Crystal & Space group & Functional & Remark & Result & experiment \\
\hline
brucite magnesium hydroxide & - & HSE06+D3 & - & computed E$_{g}$^dir 6.56 eV; density ρ 2.51 g/cm³; ΔE vs. competing phases -5 meV per atom & density = 2.4 g/cm³ (brucite) \\
monoclinic Hg1 P2 Pb1 Se6 & P2$_{1}$, no. 4 & r2SCANh & - & computed E$_{g}$^dir 2.41 eV; density ρ 5.70 g/cm³ & - \\
phenacite-type lithium tungstate & - & hybrid DFT (HSE06) & - & computed E$_{g}$^dir 6.82 eV; computed band-gap energy (incl. SOC) 6.74 eV & optical gap = 4.1 eV (direct-transition Tauc fit, Kubelka-Munk Tauc plot) \\
monoclinic C3 Ca2 & C2/m, no. 12 & hybrid DFT (HSE06) & - & computed E$_{g}$^dir 2.00 eV & - \\
trigonal Ca2 Mg6 N6 Sr1 & P$\bar{3}$m1, no. 164 & hybrid DFT (HSE06) & - & computed E$_{g}$^dir 3.10 eV & - \\
rhombohedral erbium orthoborate (ErBO$_{3}$) & R$\bar{3}$c, no. 167 & hybrid DFT (HSE06) & 4f levels left out & computed E$_{g}$^dir 7.47 eV & - \\
tetragonal Hg1 Li2 Se4 Si1 & I$\bar{4}$2m, no. 121 & hybrid DFT (HSE06) & - & computed E$_{g}$^dir 2.30 eV; density ρ 4.83 g/cm³; ΔE vs. competing phases -7 meV per atom & - \\
orthorhombic As1 P1 S4 & C222$_{1}$, no. 20 & HSE06+D3 & - & computed E$_{g}$^dir 2.78 eV; density ρ 2.72 g/cm³ & - \\
hexagonal Na1 S7 Si1 Y3 & P6$_{3}$, no. 173 & hybrid DFT (HSE06) & - & computed E$_{g}$^dir 3.35 eV & - \\
tetragonal Lu1 Na5 O16 W4 & I4$_{1}$/a, no. 88 & hybrid DFT (HSE06) & - & computed E$_{g}$^dir 6.10 eV & - \\
tetragonal lanthanum copper oxyselenide (LaCuOSe) & P4/nmm, no. 129 & hybrid DFT (HSE06) & - & computed E$_{g}$^dir 2.72 eV & band gap = 2.8 eV (direct) \\
rhombohedral Br2 H1 Lu1 & R3m, no. 160 & hybrid DFT (HSE06) & - & computed E$_{g}$^dir 4.71 eV & - \\